Calculated properties

We ran PBE on Al3Ag in Pm-3m, No. 221 and found that its near-Fermi-level density of states (DOS, window half-width ≈ 0.2 eV) is 0.348 states/eV per atom and its average electron speed at the Fermi level is 12.94 10⁵ m/s.
When a neutral interstitial F atom (F_i) in SiO2 in P1, No. 1 (24-atom cell) is calculated with r2SCAN, the net spin magnetization integrated over the cell is 1 μB and the largest on-site spin moment is 0.712 μB.
We ran LDA on HfZrTi4N6 in C2, No. 5 and found that its near-Fermi-level density of states (DOS, window half-width ≈ 0.4 eV) is 0.394 states/eV per atom and its HfTi2N3–ZrTi2N3 mixing energy (C2/c endmembers as reference) is -0.019 meV atom⁻¹.
We ran PBE on the ScCrC2 (11-20) surface in P63/mmc, No. 194 (6.5 Å film) (remark: doubtful) and found that its specific surface energy is 2.60 J/m^2.
When an ultrathin sheet of ordered In0.5Ga0.5Se in R3m, No. 160 (3 layers) is calculated with revTPSS, the calculated bandgap energy is 0.84 eV.
When the (010) surface of Pb2ZrTiO6 in Amm2 (16.0 Å film) is calculated with PBEsol, the specific surface energy is 0.80 J/m^2.
When the ordered Zr0.5Ti0.5N (010) surface in Pmmn, No. 59 (6.7 Å film) is calculated with PBE, the near-Fermi-level density of states (DOS, window half-width ≈ 0.2 eV) is 0.392 states/eV per atom.
We ran MACE-MPA-0 (machine-learned potential) on a neutral O vacancy (VO) (site 2 of 2) in alpha-Na2IrO3 (36-atom cell, from the pure elements) and found that its energy of formation is 3.76 eV.